Calculated properties

clean tungsten (110) surface, reaction Hf(NEtMe)4 → Hf(NEtMe)3* + NEtMe* (Hf(NEtMe)4 = tetrakis(ethylmethylamido)hafnium) at a full inhibitor layer of (dimethylamino)trimethylsilane (bound by SiMe3(NMe2) → SiC5H14N* + ½ H2; 2.0 per nm²), in-plane cell area 1.48 nm², pressure of the gas 10 Pa by transition-state theory on rev-vdW-DF2//r2SCAN+rVV10 (remark: not checked against measurements; its electronic state is in doubt; the inhibitors move aside, over an unknown barrier; with estimated vibrations) => log10 of the rate constant from the adsorbed state in s⁻¹ at 250 °C -13.4
clean TiN(100), reaction Mo(MeCp)(CO)2(NO) → Mo(MeCp)(CO)(NO)* + CO* (Mo(MeCp)(CO)2(NO) = dicarbonyl(methylcyclopentadienyl)(nitrosyl)molybdenum), in-plane cell area 1.16 nm², pressure of the gas 10 Pa by transition-state theory on optB88-vdW//r2SCAN+rVV10 (remark: r2SCAN+rVV10 missed its lab check on sticking probabilities; with estimated vibrations) => log10 of the rate constant from the adsorbed state in s⁻¹ at 250 °C 2.7
H-terminated Si(100)-(2×1), one H per surface dimer atom, reaction SnCl4 → SnCl3* + Cl* (opening one of the surface's Si-Si bonds), in-plane cell area 1.18 nm², pressure of the gas 10 Pa by transition-state theory on rev-vdW-DF2//r2SCAN+rVV10 (remark: this method missed its lab check on sticking probabilities; other bonds change too; with estimated vibrations) => log10 of the rate constant from the adsorbed state in s⁻¹ at 250 °C 1.7
amorphous TiO₂ surface bearing 4.1 OH groups per nm², reaction butanal → C4H7O* + H* (as an enolate), in-plane cell area 1.46 nm², pressure of the gas 10 Pa by transition-state theory on ωB97M-V//r2SCAN+rVV10 (remark: r2SCAN+rVV10 missed its lab check on sticking probabilities; one patch of a glass that a learned potential made; with estimated vibrations) => log10 of the rate constant from the adsorbed state in s⁻¹ at 250 °C -0.7